First-principles data

We ran harmonic transition-state theory on rev-vdW-DF2 on H atom transfer from adsorbed CH<sub>2</sub>OH to the Al-terminated RuAl(100) surface, leaving HCHO* (remark: this method missed its lab check on barriers) and found that its log10(k<sub>1</sub>/s⁻¹), forward step, T = 200 °C is 8.4, its log10(k<sub>1</sub>/s⁻¹), forward step, T = 300 °C is 9.1, its log10(k<sub>1</sub>/s⁻¹), forward step, T = 400 °C is 9.6 and its lg(k<sub>rev</sub>/s⁻¹) at 300 °C, site-normalised, unit coverages is 5.4.

We ran harmonic transition-state theory on r2SCAN+rVV10//rev-vdW-DF2 on the reaction HCOOH* → COOH* + H* on Mo(110) precovered with 6.2 O per nm² (1.12 nm² cell) (remark: the same calculation in rev-vdW-DF2 missed its lab check on clean surfaces' barriers; the layer rearranges into a higher form than its reference, and a lower one may exist; the barrier may be too high, as the path starts above the reactants' lowest state) and found that its log10(k<sub>1</sub>/s⁻¹), forward step, T = 200 °C is 10.3, its log10(k<sub>1</sub>/s⁻¹), forward step, T = 300 °C is 10.9 and its log10(k<sub>1</sub>/s⁻¹), forward step, T = 400 °C is 11.3.

We ran harmonic transition-state theory on rev-vdW-DF2 on the bond scission of adsorbed CH<sub>3</sub>C(C)C(C)CH<sub>2</sub> that gives CH<sub>2</sub>C(C)C(C)CH<sub>2</sub>* and H* on ruthenium (0001) (remark: this method missed its lab check on barriers) and found that its log10(k<sub>1</sub>/s⁻¹), forward step, T = 200 °C is 4.7, its log10(k<sub>1</sub>/s⁻¹), forward step, T = 300 °C is 6.1, its log10(k<sub>1</sub>/s⁻¹), forward step, T = 400 °C is 7.1 and its lg(k<sub>rev</sub>/s⁻¹) at 300 °C, site-normalised, unit coverages is 5.4.

When *PF<sub>2</sub> → *PF + *F on the Al/Ni-terminated NiAl(110) facet is calculated with harmonic transition-state theory on RPBE//rev-vdW-DF2, the log10(k<sub>1</sub>/s⁻¹), forward step, T = 200 °C is 10.8, the log10(k<sub>1</sub>/s⁻¹), forward step, T = 300 °C is 11.0, the log10(k<sub>1</sub>/s⁻¹), forward step, T = 400 °C is 11.2 and the lg(k<sub>rev</sub>/s⁻¹) at 300 °C, site-normalised, unit coverages is 4.3.

When the surface reaction Al(CH<sub>3</sub>)BrCl* → Al(CH<sub>3</sub>)Br* + Cl* on the Al-terminated γ-TiAl(110) surface is calculated with harmonic transition-state theory on RPBE//rev-vdW-DF2, the log10(k<sub>1</sub>/s⁻¹), forward step, T = 200 °C is 10.5, the log10(k<sub>1</sub>/s⁻¹), forward step, T = 300 °C is 10.9, the log10(k<sub>1</sub>/s⁻¹), forward step, T = 400 °C is 11.2, the lg(k<sub>rev</sub>/s⁻¹) at 300 °C, site-normalised, unit coverages is 11.7 and the log10 of the probability of reaction per surface impingement from the gas at 300 °C is 0.0.

When the reaction CH3OH* → CH3* + OH* on Ir(111) precovered with 1.9 (EtCp) per nm² (surface cell area 1.61 nm²) is calculated with harmonic transition-state theory on r2SCAN+rVV10//rev-vdW-DF2 (remark: the same calculation in rev-vdW-DF2 missed its lab check on clean surfaces' barriers), the log10(k<sub>1</sub>/s⁻¹), forward step, T = 200 °C is -8.0, the log10(k<sub>1</sub>/s⁻¹), forward step, T = 300 °C is -4.5, the log10(k<sub>1</sub>/s⁻¹), forward step, T = 400 °C is -2.0, the lg(k<sub>rev</sub>/s⁻¹) at 300 °C, site-normalised, unit coverages is -6.8 and the log10 of the reactive sticking coefficient at 300 °C, neglecting site blocking by the layer is -14.3.

We ran harmonic transition-state theory on optB88-vdW//rev-vdW-DF2 on *CH<sub>3</sub>CHCHC → *CH<sub>2</sub>CHCHC + *H on the N/Ti-terminated TiN(100) facet (remark: the same calculation in rev-vdW-DF2 missed its lab check on barriers) and found that its log10(k<sub>1</sub>/s⁻¹), forward step, T = 200 °C is 0.0, its log10(k<sub>1</sub>/s⁻¹), forward step, T = 300 °C is 2.2, its log10(k<sub>1</sub>/s⁻¹), forward step, T = 400 °C is 3.7 and its lg(k<sub>rev</sub>/s⁻¹) at 300 °C, site-normalised, unit coverages is 6.4.

We ran harmonic transition-state theory on r2SCAN+rVV10//rev-vdW-DF2 on the surface reaction CCH<sub>2</sub>CH<sub>2</sub>CH(O)CHC* + O* ⟶ CCHCH<sub>2</sub>CH(O)CHC* + OH* on the W(110) slab (remark: the same calculation in rev-vdW-DF2 missed its lab check on barriers) and found that its log10 of the site-normalized forward rate constant in s⁻¹ at unit coverages, 200 °C is -2.8, its log10 of the site-normalized forward rate constant in s⁻¹ at unit coverages, 300 °C is 0.0, its log10 of the site-normalized forward rate constant in s⁻¹ at unit coverages, 400 °C is 1.9 and its lg(k<sub>rev</sub>/s⁻¹) at 300 °C, site-normalised, unit coverages is 9.2.

When the reaction RuCl3* → RuCl2* + Cl* on Ru/Si-terminated CsCl-type RuSi(110) is calculated with harmonic transition-state theory on optB88-vdW//rev-vdW-DF2 (remark: the same calculation in rev-vdW-DF2 missed its lab check on barriers; the saddle has no imaginary mode on a rigid slab), the log10(k<sub>1</sub>/s⁻¹), forward step, T = 200 °C is 9.5, the log10(k<sub>1</sub>/s⁻¹), forward step, T = 300 °C is 10.1, the log10(k<sub>1</sub>/s⁻¹), forward step, T = 400 °C is 10.6 and the lg(k<sub>rev</sub>/s⁻¹) at 300 °C, site-normalised, unit coverages is 8.2.

We ran harmonic transition-state theory on r2SCAN+rVV10//rev-vdW-DF2 on the reaction CH3CH2CH3* → CH3CH2CH2* + H* on Rh(211) (remark: the same calculation in rev-vdW-DF2 missed its lab check on barriers; the slab's lower magnetic state isn't used) and found that its log10(k<sub>1</sub>/s⁻¹), forward step, T = 200 °C is 8.3, its log10(k<sub>1</sub>/s⁻¹), forward step, T = 300 °C is 9.1, its log10(k<sub>1</sub>/s⁻¹), forward step, T = 400 °C is 9.7, its lg(k<sub>rev</sub>/s⁻¹) at 300 °C, site-normalised, unit coverages is 5.7 and its log10 of the probability of reaction per surface impingement from the gas at 300 °C is -0.3.

When the surface reaction N<sub>2</sub>* → 2 N* over the Si-terminated (111) plane of CoSi<sub>2</sub> is calculated with harmonic transition-state theory on r2SCAN+rVV10//rev-vdW-DF2 (remark: the same calculation in rev-vdW-DF2 missed its lab check on barriers; the surface itself rearranges; a much lower path may exist), the log10(k<sub>1</sub>/s⁻¹), forward step, T = 200 °C is -13.2, the log10(k<sub>1</sub>/s⁻¹), forward step, T = 300 °C is -9.4, the log10(k<sub>1</sub>/s⁻¹), forward step, T = 400 °C is -6.7, the lg(k<sub>rev</sub>/s⁻¹) at 300 °C, site-normalised, unit coverages is 0.1 and the log10 of the probability of reaction per surface impingement from the gas at 300 °C is -21.7.

We ran harmonic transition-state theory on rev-vdW-DF2 on SiHI_ad → SiI_ad + H_ad on PtSi (011) (Si-terminated, axes b < a < c) (remark: this method missed its lab check on barriers) and found that its log10(k<sub>1</sub>/s⁻¹), forward step, T = 200 °C is 9.4, its log10(k<sub>1</sub>/s⁻¹), forward step, T = 300 °C is 10.1, its log10(k<sub>1</sub>/s⁻¹), forward step, T = 400 °C is 10.5 and its lg(k<sub>rev</sub>/s⁻¹) at 300 °C, site-normalised, unit coverages is 5.8.